DFT results

MgZn3O4 [Amm2, no. 38] / vdW-DF-cx / volume: 12 Å³ per atom
Ni3PdSi4 [Pm, no. 6], -2.4% uniaxial strain along [010] / MACE-MPA-0 (machine-learned potential) / volume: 13 Å³ per atom
In2GaAlO6 [Cm, no. 8], -2% biaxial strain in the (001) plane / DFT (PBEsol) / volume: 11 Å³ per atom
Sr2TiRuO6 [I4/m] / SevenNet-0 (machine-learned potential) / volume: 12 Å³ per atom
Pt2Mo2SeTe7 [Pm, no. 6] / rVV10 / volume: 27 Å³ per atom
Eu3TiO5 [I4/mcm, no. 140] / PBE+U / volume: 15 Å³ per atom
VMoCl6 [P-31m], -2% biaxial strain in the (10-10) plane / rVV10 / volume: 23 Å³ per atom
PdZnAl6 [Pmmm, no. 47], -1% uniaxial strain along [100] / DFT (PBE) / volume: 16 Å³ per atom